{"compound": "Ag₂Al₅Ta", "space_group": "I4/mmm, #139", "method": "PET-OMat-S (machine-learned potential)", "remark": "without LO-TO splitting", "top zone-centre optical mode [cm^-1]": 327}
{"compound": "Au₆InSb", "space_group": "I4/mmm, #139", "method": "PBEsol", "remark": "without LO-TO splitting", "top zone-centre optical mode [cm^-1]": 158}
{"compound": "Ga₂NSb", "space_group": "P3m1, #156", "method": "PBEsol", "remark": "without LO-TO splitting", "top zone-centre optical mode [cm^-1]": 495}
{"compound": "InMg₃N₃", "space_group": "P6₃/mmc, #194", "method": "PBEsol", "remark": "without LO-TO splitting", "top zone-centre optical mode [cm^-1]": 700}
{"compound": "C2H6Cl5TaTe", "space_group": "Cmc21", "system": "at 2 GPa", "method": "r2SCAN+D3(BJ)", "remark": "without LO-TO splitting", "top zone-centre optical mode [cm^-1]": 3202}
{"compound": "Pd9AgBi2", "space_group": "P4/mmm", "method": "PBEsol", "remark": "without LO-TO splitting", "top zone-centre optical mode [cm^-1]": 197}
{"compound": "Pb2CdSeO6", "space_group": "Fm-3m", "method": "PBEsol", "remark": "without LO-TO splitting", "top zone-centre optical mode [cm^-1]": 710}
{"compound": "In2PbZnCl6", "space_group": "R-3", "method": "MACE-MPA-0 (machine-learned potential)", "remark": "without LO-TO splitting", "top zone-centre optical mode [cm^-1]": 242}
{"compound": "SnNi3Au3In3", "space_group": "P3m1", "method": "SevenNet-l3i5 (machine-learned potential)", "remark": "without LO-TO splitting", "top zone-centre optical mode [cm^-1]": 199}
{"compound": "C10H12N2O8S2", "space_group": "P-1", "system": "at 1 GPa", "method": "rVV10", "remark": "without LO-TO splitting", "top zone-centre optical mode [cm^-1]": 3193}
{"compound": "C₄H₅BrN₂O", "space_group": "P-1, #2", "system": "under 3 GPa pressure", "method": "rVV10", "remark": "without LO-TO splitting", "top zone-centre optical mode [cm^-1]": 3505}
{"compound": "Pd₂Sc₇Te₂", "space_group": "Imm2, #44", "method": "PET-OMat-S (machine-learned potential)", "remark": "without LO-TO splitting", "top zone-centre optical mode [cm^-1]": 245}
{"compound": "CrGaMgO₄", "space_group": "Imma, #74", "method": "MACE-MPA-0 (machine-learned potential)", "remark": "not the ground state; without LO-TO splitting", "top zone-centre optical mode [cm^-1]": 676}
{"compound": "CrFe₅Zn₂", "space_group": "I4/mmm, #139", "method": "PET-OMat-S (machine-learned potential)", "remark": "without LO-TO splitting", "top zone-centre optical mode [cm^-1]": 255}
{"compound": "Ga5NAs2Sb2", "space_group": "R3m", "method": "MACE-MPA-0 (machine-learned potential)", "remark": "without LO-TO splitting", "top zone-centre optical mode [cm^-1]": 508}
{"compound": "CuIn₅Ni₂", "space_group": "Imm2, #44", "method": "SevenNet-l3i5 (machine-learned potential)", "remark": "without LO-TO splitting", "top zone-centre optical mode [cm^-1]": 222}